DFT results

(110)-oriented GaVS<sub>4</sub> surface (Cmcm, #63), d<sub>slab</sub> = 16.9 Å
functional: PBEsol
electron affinity: 3.82 eV

(001)-oriented Li<sub>4</sub>NH surface (I4<sub>1</sub>/a, #88), d<sub>slab</sub> = 4.9 Å
functional: PBE0@PBE
electron affinity: 1.01 eV